First-principles data

Within HSE06 on r2SCAN geometries, a Ga atom (bonded to 4 O; 3.14 Å from the defect) at an O vacancy holding one H (charge -1; as H on metal; the missing O was bonded to 1 Ga and 2 Zn; nearest metals Zn at 1.4 Å, Ga at 1.6 Å, Zn at 2.3 Å, Zn at 3.2 Å and Zn at 3.3 Å) in gallium zinc oxide (amorphous, 1 Ga per 2 Zn) (remark: such values missed their lab check; a learned potential made the glass; metals trap two of the electrons, and in HSE06 such forms are almost never as stable as charge +1; the sign means little, as η is near 1) is found to have a gallium-71 quadrupolar coupling C_Q of 26.7 MHz.
Within binary-encounter-Bethe (BEB) theory on G0W0 levels//ωB97X-D3(BJ), gaseous CH3CF2 (name: 1,1-difluoroethyl radical) (remark: not checked against measurements) is found to have a total electron-impact ionization cross section Q_ion(10 eV) of 0.0301 Å², a total electron-impact ionization cross section Q_ion(12 eV) of 0.134 Å², a total electron-impact ionization cross section Q_ion(15 eV) of 0.296 Å², a total electron-impact ionization cross section Q_ion(20 eV) of 1.32 Å², a total electron-impact ionization cross section Q_ion(30 eV) of 3.50 Å² and a total electron-impact ionization cross section Q_ion(50 eV) of 5.77 Å².
Within transition-state theory on HSE06-D3(BJ)//r2SCAN+rVV10, the etch step (*O)3Si(CH3) + HF(g) + H2O(g) → (*O)3SiF + CH4(g) + H2O(g) (HF replacing CH3, with H2O as the proton's relay) on α-cristobalite SiO2(101) with 4.9 single silanols per nm² (1.63 nm² cell) (remark: r2SCAN+rVV10 missed its lab check on barriers; a higher saddle may lie on the way; a lower path may exist; other bonds change too) is found to have a log₁₀ of the surface reaction rate constant k (s⁻¹) from the adsorbed state at 25 °C of -25.7, a log₁₀ of the surface reaction rate constant k (s⁻¹) from the adsorbed state at 250 °C of -9.7 and a log₁₀ of the surface reaction rate constant k (s⁻¹) from the adsorbed state at 600 °C of -1.2.
An O atom (bonded to 4 Zn; to 5 Zn without the defect; 3.14 Å from the defect) at interstitial H (charge +1; as a hydroxyl; nearest metals Zn at 2.3 Å, Zn at 2.3 Å, Zn at 2.4 Å, Zn at 2.6 Å and Zn at 2.9 Å) in gallium zinc oxide (amorphous, 1 Ga per 5 Zn) was studied in LAK on r2SCAN geometries (remark: such values missed their lab check; a learned potential made the glass), where its C_Q(¹⁷O) equals -2.65 MHz.
A Ga atom (with a share of the trapped electrons; neighbours O at 1.87, 1.87 and 1.94 Å; nearest metal Zn at 2.53 Å; 1.7 Å from the defect) at an O vacancy holding one H (charge -1; as H on metal; the missing O was bonded to 1 Ga and 3 Zn; nearest metals Zn at 1.5 Å, Ga at 1.7 Å, Zn at 2.0 Å, Zn at 2.3 Å and Ga at 3.5 Å) in amorphous In-Ga-Zn-O (In:Ga:Zn = 1:3:6) was studied in LAK ΔSCF on r2SCAN geometries (remark: not checked against measurements; a learned potential made the glass; metals trap two of the electrons, and in HSE06 such forms are almost never as stable as charge +1; without the cell's charged background, about 0.2 eV higher per unit of positive charge), where its Ga 2p XPS binding energy shift vs. the mean over Ga atoms in the defect-free film equals -0.60 eV.
Within r2SCAN molecular dynamics, the recoil ejection of O from the surface of fluorinated rutile SnO2(110), with 4.7 terminal F and 4.7 bridging F per nm² (single recoil event of 9.171 eV, O knocked outward at 0° to the surface normal, starting 2.02 Å below the highest atom, 3 O-Sn bonds to the substrate, 1.29 nm² supercell at 0 K) is found to have a site-projected magnetic moment of the O (atomic spheres) at 5.19 fs of 0.00 Bohr magnetons, a site-projected magnetic moment of the O (atomic spheres) at 10.84 fs of 0.00 Bohr magnetons, a site-projected magnetic moment of the O (atomic spheres) at 16.76 fs of 0.00 Bohr magnetons, a site-projected magnetic moment of the O (atomic spheres) at 27.05 fs of 1.31 Bohr magnetons, a site-projected magnetic moment of the O (atomic spheres) at 40.04 fs of 1.49 Bohr magnetons and a site-projected magnetic moment of the O (atomic spheres) at 54.34 fs of 1.58 Bohr magnetons.
Within LAK ΔSCF on r2SCAN geometries, a Ga atom (neighbours O at 1.82, 1.83, 1.88 and 1.90 Å; nearest metal Ga at 2.84 Å; 2.56 Å from the defect) at interstitial H (charge +1; as a hydroxyl; nearest metals Ga at 2.4 Å, Ga at 2.5 Å, Ga at 2.5 Å, Ga at 2.6 Å and In at 3.2 Å) in indium gallium oxide (amorphous, 1 In per 1 Ga) (remark: not checked against measurements; a learned potential made the glass; without the cell's charged background, about 0.2 eV higher per unit of positive charge) is found to have a Ga 2p XPS binding energy shift vs. the mean over Ga atoms in the defect-free film of 0.17 eV.
a stack of two identically oriented WSi₂N₄ monolayers in the AbBcBbA BcCaCcB arrangement (4 GPa pressure applied perpendicular to the layers, first letter is the lowest site, anion sites in capitals) was studied in HSE06-D3(BJ) on r2SCAN+rVV10 geometries (remark: not checked against measurements), where its potential step ΔV (upper minus lower vacuum) equals 239.1 mV.
Mo (bcc) sigma-5 (310)[001] symmetric tilt boundary containing Ga (solute at the Mo site with the most free volume, 1 atom per 0.78 nm²) was studied in r2SCAN (remark: this method missed its lab check), where its solute segregation energy, referenced to a substitutional site in bulk Mo (negative values favour segregation) equals -0.17 eV.
Within harmonic transition-state theory on optB88-vdW//rev-vdW-DF2, the reaction Zr(CH3)2Cp2* + H* → Zr(CH3)Cp2* + CH4* on Si-terminated ZrSi2(021) (axes c < a < b) (remark: the same calculation in rev-vdW-DF2 missed its lab check on barriers) is found to have a log10(k_f/s⁻¹) at 200 °C, per site at unit coverages of -0.5, a log10(k_f/s⁻¹) at 300 °C, per site at unit coverages of 1.8, a log10(k_f/s⁻¹) at 400 °C, per site at unit coverages of 3.5 and a log10 of the reverse reaction rate per site in s⁻¹ at unit coverages and 300 °C of -3.2.
Within DD-PBE0 on r2SCAN geometries, amorphous Y₂Si₂O₇ with one added K atom (charge state +1, E_F at midgap, averaged over the lowest-energy site of each cell) (remark: not checked against measurements; a learned potential made the glass; the glass settled further in some cells) is found to have an incorporation energy relative to an isolated K atom of -3.00 eV.
isolated In(ads) at step B (triangular microfacet) of Rh(111) was studied in transition-state theory on RPBE with PBEsol's prefactor (remark: the same calculation in r2SCAN+rVV10 missed its lab check on barriers), where its hopping rate per path along the step edge, at its foot, at 25 °C equals 5.9e+07 s⁻¹, its hopping rate per path along the step edge, at its foot, at 100 °C equals 4.7e+08 s⁻¹, its hopping rate per path along the step edge, at its foot, at 250 °C equals 4.9e+09 s⁻¹ and its hopping rate per path along the step edge, at its foot, at 400 °C equals 1.8e+10 s⁻¹.
A surface Ga atom (bonded to 3 N, and to N of the adsorbate; level with the adsorbate-free surface's top heavy atom; one of 2 alike) beside the adsorbed product of the step N2H4 → NHNH2* + H* (N2H4 dissociates at a bond to H) on bare GaN(10-10) (coverage 1.01 per nm²) was studied in PBEsol ΔSCF on r2SCAN+rVV10 geometries (remark: its lab check passed, but had no case like this; its calibration, in a metal, may not carry over; the product may have lower forms), where its Ga 2p3/2 BE (vs. E_vac of the adsorbate-free surface, one-point calibration to experiment) equals 1121.72 eV.
Within PBEsol, C migration along the Σ5 (210)[001] symmetric tilt grain boundary in fcc Au (remark: the same calculation in r2SCAN missed its lab check) is found to have an activation energy for migration of interstitial C along [001] of 0.31 eV and an activation energy for migration of interstitial C along [1-20] of 0.41 eV.
Within r2SCAN+rVV10 + harmonic transition-state theory on rescaled r2SCAN geometries and vibrations, diffusion of interstitial S in ScAl (space group Pm-3m) (in 1 bar H₂S + 1 bar H₂, dilute limit assumed, compound phases excluded) (remark: not checked against measurements; the whole cell distorts at a saddle, so it may depend much on the cell's size; beyond the dilute limit, so only a formal value) is found to have a common logarithm of the permeability coefficient in atoms per metre per second at 100 °C of 10.8, a common logarithm of the permeability coefficient in atoms per metre per second at 400 °C of 14.9 and a common logarithm of the permeability coefficient in atoms per metre per second at 800 °C of 17.0.
Within ωB97M-V/C-PCM//B3LYP-D4, the aqueous-phase oxidation of Si(SiH₃)₃-SiH₃ (a model cluster for silicon) by ClO⁻ at the Si-Si bond (1 M etchant, +3 explicit H2O, multi-step oxidation) (remark: this method missed its lab check; no saddle was found, so a constrained structure stands in for it) is found to have a Gibbs free energy of the first transition state (Si-O bond formation) relative to the separated reactants at 25 °C of 38.9 kJ/mol.
the reaction H2O* + I* → HI* + OH* on Mo/Si-terminated tetragonal MoSi2(110) was studied in harmonic transition-state theory on r2SCAN+rVV10//rev-vdW-DF2 (remark: the same calculation in rev-vdW-DF2 missed its lab check on barriers), where its log10(k_f/s⁻¹) at 200 °C, per site at unit coverages equals 2.9, its log10(k_f/s⁻¹) at 300 °C, per site at unit coverages equals 4.3, its log10(k_f/s⁻¹) at 400 °C, per site at unit coverages equals 5.4 and its log10 of the reverse reaction rate per site in s⁻¹ at unit coverages and 300 °C equals 11.8.
Within r2SCAN+rVV10, the band of the C-C stretch of CH bonded to two C and Ir (mixed with the C-C stretch of C bonded to three C; one mode per cell) at the reacting site after the step Pt(MeCp)Me3 → Pt(MeCp)Me2* + Me* on clean (111) surface of iridium (1.0 nm² surface cell) (remark: not checked against measurements; other bonds also changed, which the equation doesn't show; the product may have lower forms) is found to have a per-cell infrared absorption intensity for light polarized normal to the surface of 0.0 km/mol.
a Ga vacancy near the interface of pseudomorphic Al0.5Ga0.5N on GaN(0001) (6.2 Å into the GaN from interface 1, the Ga face, (0001), of GaN against Al0.5Ga0.5N, at a site bonded to 4 N) was studied in HISS (remark: one site in one model; the same calculation in HSE06 missed its lab check), where its defect effective U parameter centered on charge state -1 equals 0.47 eV and its defect effective U parameter centered on charge state -2 equals 0.42 eV.
Within r2SCAN+rVV10 on rescaled r2SCAN geometries, F at an interstitial site (Fᵢ) in Ti₂AlN (space group P6₃/mmc) (F incorporated from HF with loss of H₂, at its preferred site coordinated to 3 Al and 2 Ti) (remark: not checked against measurements) is found to have an E_sol (no ZPE) of 0.05 eV and an impurity solution energy after r2SCAN zero-point correction of -0.01 eV.
The reaction HF(g) → HF(surface, split or whole) on Si(110), with one H on each top Si atom, after adsorbing 2.4 HF per nm² (1.25 nm² cell) was studied in rev-vdW-DF2//r2SCAN+rVV10 (remark: r2SCAN+rVV10 missed its lab check on metals; a rebuilt layer, which a real surface needn't reach), where its average reaction energy from 1.6 per nm² to this coverage equals -0.83 eV.
the vapor-phase conversion of WCl₅ and GeH₄ into WHCl₄ and GeH₃Cl by exchange of ligands was studied in transition-state theory with Eckart tunneling on ωB97M-V//ωB97X-D3(BJ) (remark: not checked against measurements; strong spin-orbit coupling is left out), where its base-10 logarithm of the high-pressure-limit probability of reaction per collision at 100 °C equals -13.7, its base-10 logarithm of the high-pressure-limit probability of reaction per collision at 200 °C equals -11.6, its base-10 logarithm of the high-pressure-limit probability of reaction per collision at 300 °C equals -10.2 and its base-10 logarithm of the high-pressure-limit probability of reaction per collision at 400 °C equals -9.2.
Within HSE06, a Ga vacancy near the interface of an Al₂O₃ layer on an In₀.₅Ga₀.₅As(110) substrate (depth 5.0 Å into In₀.₅Ga₀.₅As from interface 1 (top In₀.₅Ga₀.₅As(110)/Al₂O₃ interface), bonded to 4 As) (remark: one site in one model; includes a wider rearrangement of the stack; the defect moves or rebonds away from this site; not converged with the cell's size; this method missed its lab check; includes rebonding) is found to have a mass-weighted atomic displacement on charge capture or emission, ΔQ (+1/-3) of 30.2 amu^½ Å.
Within TASK, O_i near the SiO₂/GaN interface, both polar faces of GaN (3.0 Å into the GaN from interface 1, the Ga face, (0001), of GaN against SiO2, bonded to 4 Ga at charge +2, bonded to 3 Ga + 1 N at charge 0) (remark: one site in one model; includes a wider rearrangement of the stack; the defect moves or rebonds away from this site; the same calculation in HSE06 missed its lab check) is found to have an ε(+2/+1) − E_VBM, GaN of 0.97 eV and an ε(+1/0) − E_VBM, GaN of 2.13 eV.